Simulation summary

Calculations on Mg3ZnO4 (space group C2/m, #12) with hybrid DFT (HSE06) yield a theoretical band gap of 4.30 eV.